Simulation summary

V_S + 2F defect close to the a-Al2O3/1L-MoS2 interface, 1.5 Å from interface 1 in monolayer MoS2 by TASK (remark: one site in one model; shallow levels aren't counted; includes a wider rearrangement of the stack; its depth differs with its charge) -> energetically favoured charge state with the Fermi level at the valence-band maximum of single-layer MoS2 0.00 e, charge state with the lowest formation energy for EF at the CBM of ML MoS2 -1 e